First-principles data

| crystal | space group | system | theory | remark | ¹⁷⁷Hf principal hyperfine coupling constant (smallest in magnitude) [MHz] | intermediate-magnitude principal value of the ¹⁷⁷Hf hyperfine tensor [MHz] | ¹⁷⁷Hf A-tensor eigenvalue of largest magnitude [MHz] |
|---|---|---|---|---|---|---|---|
| monoclinic HfO2 | P21/c | Ba on Hf's site next to Ti on Hf's site, charge -1, spin 1/2, about C1 symmetry, nucleus: Hf with 7 O at 1.98 to 2.31 Å, 2.23 Å from the atom with the most spin | HSE06 | this charge is never the stable one; the isotropic part lacks core polarization | -16.7 | -17.9 | -19.0 |